Computed values

SrP6 (#70), under 2 GPa
functional: PBEsol
longest Sr bond length in the first coordination shell: 3.177 angstrom
volume change: -4.206 %